DFT results

Crystal & Space group & Theory & Remark & Density of states within about 0.4 eV of the Fermi level [states/eV per atom] \\
\hline
Nb$_3$Cr$_3$C & Fd-3m & optB88-vdW & doubtful: the average over energy may be far from the value at the Fermi level itself, and can even change the other way & 0.870 \\